Simulation summary

Compound & Symmetry & Case & measured & Method & Remark & Result \\
\hline
BaSr$_{3}$Bi$_{4}$O$_{12}$ & #1 & negative charge carriers (e⁻) & - & r2SCAN + spin-orbit coupling & The undoped crystal's own electrons and holes change the coefficient by 10 μV/K or more up to 10¹⁸ per cm³ at 600 K and up to 10¹⁹ at 900 K, and the second set's often at heavier doping and lower temperature too. Those values hang on the gap, and on giving electrons and holes the same relaxation time. r2SCAN usually makes a gap too narrow. HSE06 gives these bands a gap of 0.96 eV & maximum power factor per unit relaxation time (PF/τ) at 300 K 6.1 ×10¹⁰ W/(m K² s); maximum power factor per unit relaxation time (PF/τ) at 600 K 21 ×10¹⁰ W/(m K² s); maximum power factor per unit relaxation time (PF/τ) at 900 K 40 ×10¹⁰ W/(m K² s) \\
Ag3SbS4 & I-42m & - & - & r2SCAN meta-GGA & - & root-mean-square displacement of Ag along one axis at 0 K 0.061 Å; root-mean-square displacement of Sb along one axis at 0 K 0.040 Å; root-mean-square displacement of S along one axis at 0 K 0.059 Å \\
HfZrGe$_{2}$O$_{8}$ & #119 & - & - & r2SCAN meta-GGA & - & refractive index for light polarized perpendicular to the c axis 1.987; n (E ∥ c) 2.084 \\
CuInTeS & #160 & holes & - & r2SCAN + spin-orbit coupling & The undoped crystal's own electrons and holes change the coefficient by 10 μV/K or more up to 10²¹ per cm³ at 300 K, up to 10²¹ at 600 K and up to 10²¹ at 900 K, and the second set's often at heavier doping and lower temperature too. Those values, of which some even have their sign reversed, hang on the overlap, and on giving electrons and holes the same relaxation time. r2SCAN can close a real gap. HSE06 gives these bands no gap & Seebeck coefficient at 900 K and a carrier concentration of 1e+18 cm⁻³ -36 uV/K; Seebeck coefficient at 900 K and a carrier concentration of 1e+19 cm⁻³ -36 uV/K; Seebeck coefficient at 900 K and a carrier concentration of 1e+20 cm⁻³ -32 uV/K; Seebeck coefficient at 900 K and a carrier concentration of 1e+21 cm⁻³ 21 uV/K \\
cadmium germanium nitride & #122 & holes & - & r2SCAN + spin-orbit coupling & The undoped crystal's own electrons and holes change the coefficient by 10 μV/K or more up to 10¹⁸ per cm³ at 900 K, and the second set's often at heavier doping and lower temperature too. Those values hang on the gap, and on giving electrons and holes the same relaxation time. r2SCAN usually makes a gap too narrow. HSE06 gives these bands a gap of 2.03 eV & Seebeck coefficient at 300 K and a carrier concentration of 1e+18 cm⁻³ 675 uV/K; Seebeck coefficient at 300 K and a carrier concentration of 1e+19 cm⁻³ 478 uV/K; Seebeck coefficient at 300 K and a carrier concentration of 1e+20 cm⁻³ 293 uV/K; Seebeck coefficient at 300 K and a carrier concentration of 1e+21 cm⁻³ 152 uV/K \\
MnGaIrO$_{6}$ & #15 & at 600 K & - & r2SCAN+U & - & frequency below which phonons contribute 50% of κ$_{L}$ in 100 nm grains 81 1/cm; frequency below which phonons contribute 90% of κ$_{L}$ in 100 nm grains 241 1/cm \\
tritin tetroxide & #55 & at 600 K & - & r2SCAN meta-GGA & - & size of cubic forces relative to harmonic forces in per cent for classical thermal motion 23; four-phonon percentage of the total scattering rate of heat-carrying phonons 19; percentage contribution of tunneling to thermal conductivity 13 \\
RbV(HPO3)2 & Cmc21 & - & - & r2SCAN+U & - & net magnetization 0.17 μB per atom \\
LiErO2 & I41/amd & holes & - & r2SCAN + spin-orbit coupling & - & Seebeck coefficient at 300 K and a carrier concentration of 1e+18 cm⁻³ 688 uV/K; Seebeck coefficient at 300 K and a carrier concentration of 1e+19 cm⁻³ 491 uV/K; Seebeck coefficient at 300 K and a carrier concentration of 1e+20 cm⁻³ 304 uV/K; Seebeck coefficient at 300 K and a carrier concentration of 1e+21 cm⁻³ 153 uV/K \\
Ga2SeS2 & I41md & - & - & r2SCAN+rVV10 and r2SCAN & - & largest longitudinal piezoelectric stress constant 0.10 C m⁻²; largest longitudinal piezoelectric charge coefficient 2.0 pC/N; maximum shear piezoelectric response d$_{shear}$ 3.5 pC/N; hydrostatic charge coefficient d$_{h}$ (absolute value) 1.3 pC/N; largest longitudinal piezoelectric voltage constant 33.9 mV m/N; maximum k_t² 0.2 % \\
Ag$_{2}$SnTe$_{3}$ & #36 & - & - & HSE06 + spin-orbit coupling & - & relaxation-time-normalized electrical conductivity of the undoped crystal parallel to the a axis at 300 K 0.00044 ×10¹⁸ per Ω m s; relaxation-time-normalized electrical conductivity of the undoped crystal parallel to the a axis at 600 K 0.046 ×10¹⁸ per Ω m s; relaxation-time-normalized electrical conductivity of the undoped crystal parallel to the a axis at 900 K 0.24 ×10¹⁸ per Ω m s; undoped electrical conductivity over relaxation time along the b axis at 300 K 0.00057 ×10¹⁸ per Ω m s; undoped electrical conductivity over relaxation time along the b axis at 600 K 0.056 ×10¹⁸ per Ω m s; undoped electrical conductivity over relaxation time along the b axis at 900 K 0.32 ×10¹⁸ per Ω m s \\
Na2CuP2O7 & C2/c & - & - & r2SCAN meta-GGA & - & percentage change in lattice constant a for a volume change of 1% 0.32; Δb/b (%) per 1% ΔV/V 0.34; axial strain ε$_{c}$ (%) at a volume strain of 1% 0.47 \\
BaFe4Sb2O12 & I4/m & - & - & r2SCAN+U and HSE06 & - & ε$_{s}$ 17.8 \\
AgInHfS$_{4}$ & #74 & holes & - & HSE06 + spin-orbit coupling & - & maximum power factor per unit relaxation time (PF/τ) at 300 K 23 ×10¹⁰ W/(m K² s); maximum power factor per unit relaxation time (PF/τ) at 600 K 46 ×10¹⁰ W/(m K² s); maximum power factor per unit relaxation time (PF/τ) at 900 K 60 ×10¹⁰ W/(m K² s) \\
Cu$_{2}$CdSiTe$_{2}$Se$_{2}$ & #42 & holes & - & HSE06 + spin-orbit coupling & - & Seebeck coefficient at 900 K and a carrier concentration of 1e+18 cm⁻³ 650 uV/K; Seebeck coefficient at 900 K and a carrier concentration of 1e+19 cm⁻³ 462 uV/K; Seebeck coefficient at 900 K and a carrier concentration of 1e+20 cm⁻³ 281 uV/K; Seebeck coefficient at 900 K and a carrier concentration of 1e+21 cm⁻³ 136 uV/K \\
Mg$_{3}$Nb$_{2}$O$_{8}$ & #64 & at 600 K & - & r2SCAN meta-GGA & - & size of cubic forces relative to harmonic forces in per cent for classical thermal motion 21; four-phonon percentage of the total scattering rate of heat-carrying phonons 6; percentage contribution of tunneling to thermal conductivity 18 \\
NaSr$_{3}$Be$_{3}$(BO$_{3}$)$_{3}$F$_{4}$ & #160 & - & - & r2SCAN meta-GGA & signs depend on the cell's orientation & linear electrooptic coefficient r22 (electronic only) -0.73 pm/V; linear electrooptic coefficient r33 (electronic only) -0.32 pm/V; linear electrooptic coefficient r13 (electronic only) 0.01 pm/V; linear electrooptic coefficient r51 (electronic only) 0.01 pm/V \\
YInS$_{3}$ & #11 & negative charge carriers (e⁻) & - & r2SCAN + spin-orbit coupling & - & Seebeck coefficient at 600 K and a carrier concentration of 1e+18 cm⁻³ -570 uV/K; Seebeck coefficient at 600 K and a carrier concentration of 1e+19 cm⁻³ -372 uV/K; Seebeck coefficient at 600 K and a carrier concentration of 1e+20 cm⁻³ -184 uV/K; Seebeck coefficient at 600 K and a carrier concentration of 1e+21 cm⁻³ -64 uV/K \\
LiSi2N3 & Cmc21 & holes & - & HSE06 + spin-orbit coupling & - & Seebeck coefficient at 600 K and a carrier concentration of 1e+18 cm⁻³ 762 uV/K; Seebeck coefficient at 600 K and a carrier concentration of 1e+19 cm⁻³ 564 uV/K; Seebeck coefficient at 600 K and a carrier concentration of 1e+20 cm⁻³ 366 uV/K; Seebeck coefficient at 600 K and a carrier concentration of 1e+21 cm⁻³ 173 uV/K \\
SrAs$_{2}$O$_{6}$ & #193 & negative charge carriers (e⁻) & - & HSE06 + spin-orbit coupling & - & maximum power factor per unit relaxation time (PF/τ) at 300 K 2.8 ×10¹⁰ W/(m K² s); maximum power factor per unit relaxation time (PF/τ) at 600 K 7.8 ×10¹⁰ W/(m K² s); maximum power factor per unit relaxation time (PF/τ) at 900 K 14 ×10¹⁰ W/(m K² s) \\
Na3BS3 & C2/c & - & - & r2SCAN meta-GGA & - & theoretical minimum direct energy gap 3.06 eV \\
apatite calcium fluoride phosphate & - & - & bulk modulus 94 GPa (fluorapatite, mineral, ultrasonic) & r2SCAN meta-GGA & - & pressure derivative of the highest mode frequency 4.5 cm-1/GPa; mode Grüneisen parameter of the highest-frequency phonon 0.37; lowest mode Grüneisen constant from 50 cm-1 upwards -3.1; K$_{0}$ 94 GPa \\
Sr$_{2}$GeSe$_{2}$S$_{2}$ & #40 & - & - & r2SCAN and r2SCAN+rVV10 & signs depend on the cell's orientation & linear electrooptic coefficient r13 (electronic only) -2.28 pm/V; linear electrooptic coefficient r42 (electronic only) 2.47 pm/V; linear electrooptic coefficient r51 (electronic only) -2.28 pm/V; linear electrooptic coefficient r23 (electronic only) 2.74 pm/V; linear electrooptic coefficient r33 (electronic only) 0.83 pm/V \\
Sb$_{2}$TeSe$_{2}$ & #160 & holes & - & r2SCAN + spin-orbit coupling & The undoped crystal's own electrons and holes change the coefficient by 10 μV/K or more up to 10¹⁹ per cm³ at 600 K and up to 10²⁰ at 900 K, and the second set's often at heavier doping and lower temperature too. Those values hang on the gap, and on giving electrons and holes the same relaxation time. r2SCAN usually makes a gap too narrow. HSE06 gives these bands a gap of 0.32 eV & Seebeck coefficient at 900 K and a carrier concentration of 1e+18 cm⁻³ 63 uV/K; Seebeck coefficient at 900 K and a carrier concentration of 1e+19 cm⁻³ 174 uV/K; Seebeck coefficient at 900 K and a carrier concentration of 1e+20 cm⁻³ 274 uV/K; Seebeck coefficient at 900 K and a carrier concentration of 1e+21 cm⁻³ 122 uV/K \\